Task: estimate the r²SCAN result for the SnCuPd₂(212) surface in P4/mmm.
Answer: surface energy 1.15 J/m2

Task: estimate the r²SCAN result for the (0001) surface of Zr2CoNiGeSb in R3m (no spin) (remark: may be polar).
Answer: surface energy 1.87 J/m2

Task: estimate the r²SCAN result for the GaCuSi₂P₄(101) surface in I4̄ (remark: may be polar).
Answer: surface energy 1.15 J/m2

Task: estimate the r2SCAN+rVV10 result for the SiSF₈(0001) surface in R3.
Answer: surface energy 0.18 J/m2

Q: What does r²SCAN give for the In₂Zn₂Pd₅(110) surface in P4/mmm?
A: The surface energy is 1.09 J/m2.

Task: estimate the r²SCAN result for the (0001) surface of SrSnTeO6 in P312 (remark: may be polar).
Answer: surface energy 2.09 J/m2

Q: What does r²SCAN give for the Cu₂SrS₂(011̄1) surface in P3̄m1?
A: The surface energy is 0.30 J/m2.

Q: What does r²SCAN give for the Nb₄As₃N(101̄7) surface in P6₃/mmc?
A: The surface energy is 1.69 J/m2.

Task: estimate the r²SCAN result for the BiLiO₂(100) surface in Iba2.
Answer: surface energy 0.08 J/m2

Task: estimate the r²SCAN result for the Co₇Ge(110) surface in Fm3̄m.
Answer: surface energy 2.32 J/m2

Task: estimate the r²SCAN result for the Hf₇ScCsO₁₆(100) surface in P1.
Answer: surface energy 0.84 J/m2

Q: What does r2SCAN+rVV10 give for the Hf₇PtBa₈O₂₄(101̄2) surface in P3̄m1?
A: The surface energy is 1.33 J/m2.

Task: estimate the r2SCAN+rVV10 result for the (201) surface of Ti3GeO8 in P-4m2.
Answer: surface energy 1.10 J/m2

Q: What does r2SCAN+rVV10 give for the AgTe(001) surface in Pbca?
A: The surface energy is 0.33 J/m2.

Q: What does r²SCAN give for the InHf₆Sb(111) surface in Pm3̄?
A: The surface energy is 1.63 J/m2.

Task: estimate the r2SCAN+rVV10 result for the (010) surface of AlAs in Pbam.
Answer: surface energy 0.93 J/m2

Q: What does r²SCAN give for the Be₄Hg₃Te₇(223̄) surface in C2?
A: The surface energy is 0.28 J/m2.

Q: What does r²SCAN give for the wollastonite-type calcium metagermanate(101̄) surface?
A: The surface energy is 0.76 J/m2.

Q: What does r²SCAN give for the (10-1) surface of Nd4Zn12PbSnGe4 in Pm?
A: The surface energy is 0.95 J/m2.

Q: What does r²SCAN give for the Hf₆Al₆Ga₆ScLa₆Ca₆SbO₄₈(101̄) surface in P1?
A: The surface energy is 1.33 J/m2.

Q: What does r²SCAN give for the (010) surface of PbMg2O4 in Pbam?
A: The surface energy is 1.02 J/m2.

Q: What does PBEsol give for the AlCu₂Ca(310) surface in Pna2₁?
A: The surface energy is 1.22 J/m2.

Task: estimate the r2SCAN+rVV10 result for the Bi₄Pb₇Se₁₃(101) surface in C2/m.
Answer: surface energy 0.47 J/m2

Task: estimate the r²SCAN result for the Ti₃ON(0001) surface in R3̄.
Answer: surface energy 2.12 J/m2